Computed values

Q: What does r²SCAN give for the (100) surface of BaCoO3 [Cmcm] (8.5 Å film) (remark: doubtful: the smearing may have much effect on the result)?
A: The net magnetic moment μ is 0.59 μB per atom.